Simulation summary

* β-MgMoO4 (C2/m), +1.5% uniaxial deformation along [100]: PBEsol electron effective mass 3.14 mₑ
* Y2SeH4 (R-3m): PBEsol electron effective mass 0.51 mₑ
* C5H4O3 (P2_1/c), external pressure of 8 GPa: HSE06+D3 electron effective mass 2.03 mₑ
* C3H3BrO2 (Cmc2_1), external pressure of 4 GPa: rVV10 (remark: doubtful) electron effective mass 2.17 mₑ
* Na2TaVS4 (P-6): MS0 (remark: doubtful: the gap is so narrow that the bands may be inverted) electron effective mass 0.49 mₑ
* Ag2CdSiS2Se2 (C2), (001) plane strained biaxially by +1.6%, remaining dimensions unchanged: mBJ electron effective mass 0.25 mₑ
* Cs2ScAgBr6 (Fm-3m): HSE06 electron effective mass 0.51 mₑ
* EuFCl (P4/nmm), -1% uniaxial deformation along [001]: r2SCAN electron effective mass 0.70 mₑ
* Na4AuH3 (Fmmm): r2SCAN electron effective mass 0.38 mₑ
* HfSi2O6 (C222), external pressure of 5 GPa: SCAN electron effective mass 0.55 mₑ
* BaNiF6 (R-3m), +3% equibiaxial strain in (0001): r2SCAN-L (remark: doubtful) electron effective mass 2.38 mₑ
* 1T-PtS2, shear strain of +4.5% between the [11-20] and [0001] directions: r2SCAN+D3(BJ) (remark: doubtful) electron effective mass 0.29 mₑ
* CsMg3ZnPAs2 (Pmm2), -1% equibiaxial strain in (010): LDA electron effective mass 0.23 mₑ
* Ge2H12B2N2 (P2_1/c): LDA electron effective mass 0.69 mₑ
* Cd6S5Se (R3m): HLE16 electron effective mass 0.24 mₑ
* C4H10N2S4 (P2_1/c): r2SCAN electron effective mass 1.31 mₑ
* C14H12F12I2N2 (P-1), external pressure of 2 GPa: HISS (remark: doubtful) electron effective mass 4.23 mₑ
* CsAuHgS2 (Cmme): PBEsol electron effective mass 0.39 mₑ
* RbIn2TlSe4 (P-6m2): HSE12s (remark: doubtful) electron effective mass 0.30 mₑ
* double perovskite Sr2AlTaO6 (Fm-3m), +1% equibiaxial strain in (110): r2SCAN electron effective mass 0.86 mₑ
* Al2Se3S2 (Cm), -1% uniaxial deformation along [010]: HSE06 electron effective mass 0.61 mₑ
* GaBN2 (P-4m2), -1% uniaxial deformation along [110]: SCAN (remark: doubtful: the result may have an error that comes from the set-up or the analysis) electron effective mass 0.46 mₑ
* Mg7S5Se2 (R-3m): r2SCAN electron effective mass 0.34 mₑ
* Sn3Si7 (Cm): r2SCAN electron effective mass 0.25 mₑ
* Mg2SeS (Pmc2_1): rSCAN electron effective mass 0.24 mₑ
* C2H8ClNOGe (P-1), external pressure of 3 GPa: rev-vdW-DF2 electron effective mass 1.17 mₑ
* C6H3Cl3 (C2/c): r2SCAN+rVV10 electron effective mass 3.33 mₑ
* BeZrIrAl (F-43m): PBEsol electron effective mass 1.41 mₑ
* NaAu3ZrTe4 (P-42m), -3.6% equibiaxial strain in (100): r2SCAN (remark: doubtful) electron effective mass 0.74 mₑ
* CH4N2Se (Pmc2_1): r2SCAN+D3(BJ) electron effective mass 2.10 mₑ
* MgSn5O6 (P4mm): r2SCAN+rVV10 electron effective mass 0.37 mₑ
* wurtzite MgO (P6_3mc): PBEsol electron effective mass 0.34 mₑ